diffusion of the pair of substitutional S and a vacancy on Al sites in bulk CsCl-type NiAl | DFT (r2SCAN) (remark: not checked against measurements; the defect's lowest form includes an antisite, and might come apart) | activation barrier for migration: 2.32 eV